Calculations on IrPtSi2 in P21/m with LDA (VWN) yield a density of states within about 0.2 eV of the Fermi level of 0.137 states/eV per atom.
Calculations on the (110) surface of Li2AgGe in Fm-3m (8.7 Å film) with PBEsol yield a density of states within about 0.2 eV of the Fermi level of 0.381 states/eV per atom.
With PBE+D2, we obtain for the CdNa(010) surface in Pmmn (13.1 Å thick layer) (remark: doubtful) a density of states within about 0.2 eV of the Fermi level of 0.291 states/eV per atom.
Calculations on the TiHfGe₂Si₂(100) surface in C2 (6.5 Å thick layer) with PBE (remark: doubtful) yield a density of states within about 0.2 eV of the Fermi level of 0.571 states/eV per atom.
With PBEsol, we obtain for a (111) surface slab of CdLi (≈8 Å thick, Cd → Zn substitution at the outermost Cd sites) a density of states within about 0.2 eV of the Fermi level of 0.476 states/eV per atom.
With PBEsol, we obtain for the Ni₂CoMn(110) surface in Pmmm (4.1 Å thick layer) (remark: not the ground state; doubtful) a density of states within about 0.2 eV of the Fermi level of 1.280 states/eV per atom, a spin polarisation near the Fermi level of -59.14 % and a largest spin moment on one atom of 3.400 μB.
With PBEsol, we obtain for the Sn₈CdAu(010) surface in C222 (11.8 Å thick layer) (remark: doubtful) a density of states within about 0.2 eV of the Fermi level of 0.422 states/eV per atom.
Calculations on the CSi₇(010) surface in Cm (5.4 Å thick layer) with WC yield a density of states within about 0.2 eV of the Fermi level of 0.214 states/eV per atom.
With LDA, we obtain for the L10 FeNi(101) surface in P4/mmm (8.2 Å thick layer) a density of states within about 0.2 eV of the Fermi level of 0.960 states/eV per atom, a spin polarisation near the Fermi level of -64.14 % and a largest spin moment on one atom of 2.794 μB.
With PBEsol, we obtain for the (100) surface of YMn2GeC in Cmcm (5.6 Å film) a density of states within about 0.2 eV of the Fermi level of 0.657 states/eV per atom and a spin polarisation near the Fermi level of -8.12 %.
Calculations on fluorite-type lutetium dihydride with r2SCAN+D3(BJ) yield a density of states within about 0.2 eV of the Fermi level of 0.183 states/eV per atom and a mean Fermi velocity of 7.644 10⁵ m/s.
With rev-vdW-DF2, we obtain for an atomically thin sheet of Hf₂SSeTe₂ in Cm (layer count 2) (remark: doubtful) a density of states within about 0.2 eV of the Fermi level of 0.126 states/eV per atom.
Calculations on iridium(IV) oxide in P4₂/mnm with PBEsol yield a density of states within about 0.2 eV of the Fermi level of 0.467 states/eV per atom.
Calculations on a (110) surface slab of NiPtSi₂ (≈9 Å thick, Ni → Ru substitution at the outermost Ni sites) with PBEsol yield a density of states within about 0.2 eV of the Fermi level of 0.354 states/eV per atom.
With PBE, we obtain for a (110) surface slab of RhMn (thickness t ≈ 8 Å) a density of states within about 0.2 eV of the Fermi level of 1.022 states/eV per atom, a spin polarisation near the Fermi level of 36.20 % and a largest spin moment on one atom of 3.614 μB.
With optB88-vdW, we obtain for Ni3Sn in P63/mmc (remark: doubtful) a density of states within about 0.2 eV of the Fermi level of 0.643 states/eV per atom.
Calculations on the face-centered cubic elemental lead(001) surface (12.3 Å thick layer) with PW91 (remark: doubtful: the k-mesh, or the interpolation on it, may be too coarse) yield a density of states within about 0.2 eV of the Fermi level of 0.620 states/eV per atom.
With r2SCAN, we obtain for the Ge₃C(11-20) surface in R3m (5.4 Å thick layer) a density of states within about 0.2 eV of the Fermi level of 0.420 states/eV per atom.
With rev-vdW-DF2, we obtain for PtHfS₂Te₂ in Pm a density of states within about 0.2 eV of the Fermi level of 0.188 states/eV per atom.
Calculations on PdCoFe₂ in P4/mmm with PBE yield a density of states within about 0.2 eV of the Fermi level of 0.665 states/eV per atom, a mean Fermi velocity of 3.588 10⁵ m/s, a spin polarisation near the Fermi level of -58.95 % and a largest spin moment on one atom of 2.896 μB.
Calculations on CoMnTi₂ in P4/mmm with PBEsol yield a density of states within about 0.2 eV of the Fermi level of 0.475 states/eV per atom, a mean Fermi velocity of 2.593 10⁵ m/s, a shear modulus (Hill average) of 82.12 GPa, a Young's modulus (Hill average) of 216.6 GPa, an elastic constant C11 of 362.6 GPa and an elastic constant C12 of 128.1 GPa.
Calculations on the copper(110) surface in Fm-3m (3.8 Å thick layer) with revPBE (remark: doubtful) yield a density of states within about 0.2 eV of the Fermi level of 0.311 states/eV per atom.
With PW91, we obtain for the (10-10) surface of hcp Ru in P63/mmc (7.0 Å film) a density of states within about 0.2 eV of the Fermi level of 1.394 states/eV per atom.
Calculations on the Pd₃B(001) surface in Pnma (12.1 Å thick layer) with PBEsol yield a density of states within about 0.2 eV of the Fermi level of 0.397 states/eV per atom.
With revPBE, we obtain for the MnP-type nickel monosilicide(001) surface in Pnma (5.5 Å thick layer) a density of states within about 0.2 eV of the Fermi level of 0.574 states/eV per atom.
Calculations on the MoVTi₂N₂(100) surface in Imm2 (6.0 Å thick layer) with r2SCAN yield a density of states within about 0.2 eV of the Fermi level of 0.940 states/eV per atom.
Calculations on PtRu₃ in Imm2 with r2SCAN+SOC yield a density of states within about 0.2 eV of the Fermi level of 1.042 states/eV per atom and a mean Fermi velocity of 3.864 10⁵ m/s.
Calculations on a sheet of MoReS4 in Pm (1 layer) with r2SCAN+D3(BJ)-ATM yield a density of states within about 0.2 eV of the Fermi level of 0.527 states/eV per atom.
With PBE, we obtain for the Cd₂LaCa(110) surface in Fm-3m (8.1 Å thick layer) a density of states within about 0.2 eV of the Fermi level of 1.014 states/eV per atom.
Calculations on the (110) surface of AuIn2 in Fm-3m (6.9 Å film) with PBE (remark: doubtful) yield a density of states within about 0.2 eV of the Fermi level of 0.380 states/eV per atom.
With WC, we obtain for the (001) surface of C49 HfSi2 in Cmcm (9.1 Å film) (remark: doubtful) a density of states within about 0.2 eV of the Fermi level of 0.291 states/eV per atom.
With r2SCAN, we obtain for the (110) surface of Fe4Co in I4/m (13.5 Å film) a density of states within about 0.2 eV of the Fermi level of 0.459 states/eV per atom, a spin polarisation near the Fermi level of -45.42 % and a largest spin moment on one atom of 3.167 μB.